formula & symmetry & theory & remark & result \\
\hline
LiCuAl$_{2}$S$_{4}$ & I-4 & PBEsol & - & directional harmonic mean hole mass ⟨1/m$_{h}$*⟩⁻¹ 1.084 m0; G$_{Hill}$ 28.21 GPa; E$_{Hill}$ 74.28 GPa; C$_{11}$ 89.85 GPa; C$_{12}$ 52.40 GPa \\
Ca2SrSn2O7 & I4/mmm & PBEsol & - & directional harmonic mean hole mass ⟨1/m$_{h}$*⟩⁻¹ 1.171 m0 \\
MgBiSbF$_{12}$ & P1 & LDA & doubtful & directional harmonic mean hole mass ⟨1/m$_{h}$*⟩⁻¹ 4.342 m0 \\
ordered In$_{0.5}$Al$_{0.5}$Se & C2/c & AK13 & - & directional harmonic mean hole mass ⟨1/m$_{h}$*⟩⁻¹ 0.473 m0 \\
Na2HgSnS4 & I-4 & PBEsol & - & directional harmonic mean hole mass ⟨1/m$_{h}$*⟩⁻¹ 0.649 m0; G$_{Hill}$ 7.78 GPa; E$_{Hill}$ 21.45 GPa; C$_{11}$ 49.69 GPa; C$_{12}$ 28.60 GPa; C$_{13}$ 28.77 GPa \\
MgCdGa$_{4}$O$_{8}$ & F-43m & PBEsol & doubtful & directional harmonic mean hole mass ⟨1/m$_{h}$*⟩⁻¹ 3.058 m0 \\
NaBe$_{4}$As$_{3}$ & R-3m & MS1 & - & directional harmonic mean hole mass ⟨1/m$_{h}$*⟩⁻¹ 0.345 m0 \\
HgI2Cl & P1 & SCAN+rVV10 & doubtful & directional harmonic mean hole mass ⟨1/m$_{h}$*⟩⁻¹ 1.841 m0 \\
Mg2Zn3Se2Te3 & R3m & PBEsol & - & directional harmonic mean hole mass ⟨1/m$_{h}$*⟩⁻¹ 0.261 m0; G$_{Hill}$ 17.95 GPa; E$_{Hill}$ 47.84 GPa; C$_{11}$ 77.75 GPa; C$_{12}$ 34.17 GPa \\
potassium azide (KN$_{3}$) & R-3m & mBJ & doubtful & directional harmonic mean hole mass ⟨1/m$_{h}$*⟩⁻¹ 3.617 m0 \\
NaAgSe & Cmme & PBEsol & - & directional harmonic mean hole mass ⟨1/m$_{h}$*⟩⁻¹ 1.010 m0; G$_{Hill}$ 5.95 GPa; E$_{Hill}$ 16.53 GPa \\
PbZnBr$_{2}$I$_{2}$ & C2/m & r²SCAN+D3(BJ) & - & directional harmonic mean hole mass ⟨1/m$_{h}$*⟩⁻¹ 0.698 m0 \\